Computed values

With r2SCAN+rVV10, we obtain for tricarbonyl(2,3-dimethylbutadiene)ruthenium adsorbed on a full inhibitor layer of acetylacetone (enol) (bound by Hacac → C5H7O2* + ½ H2; 2.7 per nm²), less one molecule per cell, on bare Cu(111) slab (1.48 nm² cell) (remark: the inhibitors move aside, over an unknown barrier) a shortest distance from the molecule's H to the surface's Cu of 2.62 Å, a height of the precursor's Ru above the undisturbed layer's top heavy atom of 1.4 Å and a net Bader charge of the adsorbed molecule of -0.08 e.